First-principles data

| formula | symmetry | system | functional | remark | result |
|---|---|---|---|---|---|
| gaseous TeCl(OtBu) | - | name: (tert-butoxo)chlorotellurium | ωB97X-D3(BJ) | - | Te-Cl distance 2.329 Å; Te-O distance 1.924 Å; Cl-Te-O angle 99 degrees |
| the reaction Ni(EtCp)2(g) + 3 AlH3(N(CH3)3)(g) → NiAl3(s) + 2 EtCpH(g) + 3 N(CH3)3(g) + 7/2 H2(g) | - | EtCpH: 1-ethylcyclopentadiene | optB88-vdW//rev-vdW-DF2 | this method missed its lab check, putting depositions too far uphill | electronic reaction energy -1.94 eV; reaction free energy with each gas at 1 bar (200 °C) -4.59 eV; reaction free energy with each gas at 1 bar (300 °C) -5.13 eV; reaction free energy with each gas at 1 bar (400 °C) -5.68 eV |
| elementary step HCOOH* → HCOO* + H* on O-covered Ru(0001) with 9.8 preadsorbed O atoms per nm² | - | supercell area of 1.02 nm² | rev-vdW-DF2 | not checked against measurements | reaction energy (each species adsorbed separately) -0.35 eV |
| α-Al2O3 | R-3c | vacancy–Y defect pair (V(O)–Y(Al)), charge -1, spin 1/2, about C1 symmetry, nucleus: Al with 5 O at 1.88 to 2.07 Å, 2.87 Å from the atom with the most spin | r2SCAN on HSE06 geometries | - | quadrupole coupling eQVzz/h of ²⁷Al -11.5 MHz; net spin on the atom (in its Voronoi cell) 0.161 electrons |
| zircon (ZrSiO4) | - | vacancy–P defect pair (V(Zr)–P(Si)), q = 0, S = 1/2, approximately C1 symmetry | DD-PBE0 on HSE06 geometries | this charge is never the stable one | net spin on all the O atoms 1.01 electrons; net spin on all the P atoms 0.00 electrons; net spin on all the Si atoms 0.00 electrons; net spin on all the Zr atoms -0.01 electrons |
| wurtzite GaN | - | B–Al defect pair (B(Ga)–Al(Ga)), charge +1, Cs symmetry, local vibrational mode: the 2nd highest of 10 found about its light atoms | HSE06 at r2SCAN's lattice | further local modes may be missing | harmonic wavenumber 932 cm-1 |
| a single Ge adatom on Ag(100) | - | - | transition-state theory on PBEsol with r2SCAN+rVV10's prefactor | the same calculation in r2SCAN+rVV10 missed its lab check on barriers; the prefactor is assumed, and may be tenfold off | rate per path of exchange with a surface atom (25 °C) 240 s⁻¹; rate per path of exchange with a surface atom (100 °C) 26000 s⁻¹; rate per path of exchange with a surface atom (250 °C) 5.4e+06 s⁻¹; rate per path of exchange with a surface atom (400 °C) 1.1e+08 s⁻¹ |
| amorphous In-Ga-Zn oxide (In:Ga:Zn = 1:4:1) | - | 13 O atoms (those within 4 Å of the defect) at an O vacancy holding one H (charge -1; as H on metal; the missing O was bonded to 2 Ga and 1 Zn; nearest metals Zn at 1.6 Å, Ga at 1.7 Å, Ga at 1.9 Å, Ga at 3.2 Å and Ga at 3.2 Å) | r²SCAN | not checked against measurements; a learned potential made the glass; metals trap two of the electrons, and in HSE06 such forms are almost never as stable as charge +1; without the cell's charged background, about 0.2 eV higher per unit of positive charge | mean initial-state O 1s binding-energy shift (relative to the same atoms without the defect) -0.15 eV |
| bare AlN (10-10) substrate | - | Co atom (in C12H10Co2O6; bonded to 6 C) of reacted dicobalt hexacarbonyl tert-butylacetylene (rearranged), 0.59 nm⁻² coverage | r2SCAN+rVV10 | other products may be lower | shortest bond length Co-C 1.77 Å; longest bond length Co-C 2.14 Å; height above the adsorbate-free surface's top heavy atom 2.6 Å |
| monoclinic Ga2O3 | - | C interstitial, defect charge of +4 | GGA-PBEsol | - | distance from C to O (the nearest O) 1.26 Å; distance from C to O (the 2nd to 3rd nearest O) 1.32 Å |
| reaction AlH2(hfac)* → AlH(hfac)* + H* on Cu(111) | - | hfac: hexafluoroacetylacetonate | optB88-vdW//rev-vdW-DF2 | the same calculation in rev-vdW-DF2 missed its lab check; the saddle is mainly another motion than the bond's breaking | energy of the transition state relative to the gas-phase reactant -1.35 eV |
| reaction ScCp3* → ScCp2* + (Cp)* on Al/Sc-terminated Al3Sc(111) precovered with 2.5 (Cp) per nm² | - | supercell area of 2.03 nm² | harmonic transition-state theory on RPBE//rev-vdW-DF2 | the surface itself rearranges; an adsorbed state may be short-lived; only an estimate, as no saddle converged; may be too fast, as any rise to the separated fragments isn't counted; the reactant is unbound in this method, so this means little | log10 of the forward rate constant in s⁻¹ (200 °C) 3.7; log10 of the forward rate constant in s⁻¹ (300 °C) 5.4; log10 of the forward rate constant in s⁻¹ (400 °C) 6.6 |